Calculated properties

crystal, symmetry, method, result
AgBiVO5, "C2/c, No. 15", DFT-r2SCAN, minimum V–O interatomic distance 1.71 Å; minimum Bi–O interatomic distance 2.12 Å; minimum Ag–O interatomic distance 2.23 Å
FeAlO3, "R-3, No. 148", r2SCAN+U, incompressibility 233 GPa
Ti2Fe3Zn, P63/mmc, DFT-r2SCAN, magnetic moment 0.57 Bohr magnetons per atom
Cs3Ru2As3, P21/m, r2SCAN+rVV10, ρλ figure of merit along the worst transport axis 99.8 ×10⁻¹⁶ Ω m²
Ru2P, "Pnma, No. 62", DFT-r2SCAN, average partial charge on ruthenium by Bader partitioning 0.08 e; average partial charge on phosphorus by Bader partitioning -0.16 e
Ru2I5Cl, "Amm2, No. 38", r2SCAN+rVV10, "ε″ (interband, 3 eV) 6.7; ε″ (interband, 5 eV) 3.4"
C8H11FeO5, "P21/m, No. 11", r2SCAN+rVV10, shear modulus μ 11.9 GPa; elastic modulus (E) 31.0 GPa; Poisson's ratio (μ) 0.30; volumetric mass density 1.87 g cm⁻³; bulk modulus −V(∂P/∂V) 24.2 GPa; universal elastic anisotropy (A_U) 3.0
La4Pt7, "C222, No. 21", DFT-r2SCAN, La-5d N(E_F) per eV per La atom 0.61; La-4f N(E_F) per eV per La atom 0.063; Pt-5d N(E_F) per eV per Pt atom 0.20
Mg14GaSn, "P4/mmm, No. 123", DFT-r2SCAN, real part ε_1 of the complex permittivity for 633 nm light -29; imaginary part of the dielectric function at 633 nm 15
Y3CoCu, "C2/m, No. 12", DFT-r2SCAN, ρλ figure of merit along the worst transport axis 54.2 ×10⁻¹⁶ Ω m²
Ba7Sr2, "P-62m, No. 189", DFT-r2SCAN, ΔH_f -0.01 eV per atom
Ti2Zn5Si, "Pbam, No. 55", DFT-r2SCAN, absorption cross section per unit volume of a small sphere in water from 400 to 700 nm 15 μm²/μm³; absorption cross section per unit volume of a small sphere in water from 700 to 1350 nm 6.2 μm²/μm³
Y4Ga12Ge, Im-3m, DFT-r2SCAN, unscreened free-carrier plasma energy ħω_p 4.54 eV; ħω of the lowest plasmon 14.11 eV; plasmonic quality factor −ε_1/ε_2 at 633 nm 0.58; fraction of incident sunlight absorbed by an opaque specimen 28 %; visible light transmittance of a 10 nm film 15 %; average imaginary part of the interband relative permittivity (800–2500 nm) 66
Y3TaPt12, "P4/mmm, No. 123", DFT-r2SCAN, Y-4d N(E_F) per eV per Y atom 0.13; Ta-5d N(E_F) per eV per Ta atom 0.17; Pt-5d N(E_F) per eV per Pt atom 0.45
RbNbS3, Cmc21, r2SCAN+rVV10 shifted to the HSE06 gap, "calculated onset–gap separation (E_onset − E_gap) 0.53 eV; direct absorption onset at α = 10 μm⁻¹ 2.27 eV; direct-transition absorption coefficient α(589 nm) 6.4 per μm; ideal solar cell efficiency η (thickness L = 0.5 μm, direct absorption) 17.4 %"
YAgSnS3, "Pnma, No. 62", r2SCAN with spin–orbit coupling, energy separation of the spin-split valence bands 0.00 meV; α (VB spin splitting) 0.00 eV Å; conduction band spin-splitting energy 0.00 meV; conduction-band spin-splitting coefficient α 0.00 eV Å
CaCdInCl5, "C2/c, No. 15", r2SCAN+rVV10, minimum Cd–Cl interatomic distance 2.47 Å; minimum Ca–Cl interatomic distance 2.66 Å; minimum In–Cl interatomic distance 2.91 Å
BaSr2(BO3)2, C2/m, DFT-r2SCAN, elastic modulus c11 147 GPa; elastic modulus c12 23.9 GPa; elastic modulus c13 26.9 GPa; elastic modulus c22 157 GPa; elastic modulus c23 39.2 GPa; elastic modulus c33 45.0 GPa
Hf4Rh3Cu, "I4/mmm, No. 139", DFT-r2SCAN, incompressibility 160 GPa
SrMg9Al3, C2/m, DFT-r2SCAN, "ε″ (interband, 3 eV) 6.3; ε″ (interband, 5 eV) 1.5"
K2SnI4, "Cmmm, No. 65", r2SCAN+rVV10, average partial charge on potassium by Bader partitioning 0.83 e; average partial charge on tin by Bader partitioning 0.99 e; average partial charge on iodine by Bader partitioning -0.66 e
La7TcBr12, "R-3, No. 148", r2SCAN+rVV10, ΔH_f -1.87 eV per atom
Hf2FeCu, Fm-3m, DFT-r2SCAN, reflectivity at 450 nm 43 %; reflectivity at 550 nm 47 %; reflectivity at 633 nm 51 %; reflectivity at 650 nm 51 %
TiCuZn2, "P4/mmm, No. 123", DFT-r2SCAN, "ε″ (interband, 0.5 eV) 63; ε″ (interband, 0.75 eV) 40; ε″ (interband, 1 eV) 20; ε″ (interband, 1.25 eV) 14; ε″ (interband, 1.5 eV) 15; ε″ (interband, 2 eV) 14"
Ti2BiSe, P21/c, DFT-r2SCAN, average partial charge on titanium by Bader partitioning 1.23 e; average partial charge on bismuth by Bader partitioning -1.08 e; average partial charge on selenium by Bader partitioning -1.38 e
NaCa3Sb2H, "Immm, No. 71", r2SCAN+rVV10 shifted to the HSE06 gap, refractive index in the long-wavelength limit 2.76; electronic part of the relative permittivity (ε_el) 7.64; index of refraction at 589 nm 3.28; birefringence in the long-wavelength limit 0.141; birefringence (λ = 589 nm) 0.274; direct absorption onset at α = 1 μm⁻¹ 1.91 eV
AgCu3In4Te8, "P1, No. 1", DFT-HSE06, calculated fundamental gap including spin–orbit effects 0.75 eV
Au7P10I, "P-62m, No. 189", DFT-r2SCAN, hole effective mass m_h* in the (001) plane 0.48 m₀; hole mass parallel to the c-axis 1.6 m₀
Pd6InAs, "P4/mmm, No. 123", DFT-r2SCAN, minimum Pd–As interatomic distance 2.75 Å; Pd–Pd nearest-neighbor distance 2.75 Å; minimum Pd–In interatomic distance 2.79 Å
ZnInGa5, P4/mmm, DFT-r2SCAN, average partial charge on zinc by Bader partitioning 0.09 e; average partial charge on indium by Bader partitioning 0.25 e; average partial charge on gallium by Bader partitioning -0.07 e
C17H17NO4Zn, "C2, No. 5", r2SCAN+rVV10, m_e*[001] 2.1 m₀; electron effective mass m_e* along the b direction 2.1 m₀
MnSbO2(PO4), "Pbcn, No. 60", r2SCAN+U shifted to the HSE06 gap, "direct absorption onset at α = 1 μm⁻¹ 4.13 eV; calculated onset–gap separation (E_onset − E_gap) 0.95 eV; direct absorption onset at α = 10 μm⁻¹ 5.55 eV; direct-transition absorption coefficient α(589 nm) 0.00 per μm; ideal solar cell efficiency η (thickness L = 0.5 μm, direct absorption) 0.3 %"